formula	space group	theory	volume [Å³/atom]
rhombohedral Cl6 In1 La1 Li1 Na1	No. 146	vdW-DF-cx	28.1